orthorhombic ordered Cd0.75Hg0.25S0.5Se0.25Te0.25 (Amm2) | r2SCAN0 (remark: doubtful: it includes the strain energy of another functional's geometry) | mixing energy relative to Cd4S2SeTe and Hg4S2SeTe in the Amm2 structure: 10.39 meV per atom